Simulation summary

Formula & Symmetry & Method & Bulk modulus in the Reuss approximation at 300 K computed with a machine-learned force field [GPa] \\
\hline
BaTa$_2$O$_6$ & #225 & PET-OMAD, Reuss's bound at 300 K (on a structure that the potential relaxed and DFT didn't) & 199 \\
Mg4NiO5 & R-3m & PET-OMat, Reuss's bound at 300 K (on a structure that the potential relaxed and DFT didn't) & 151 \\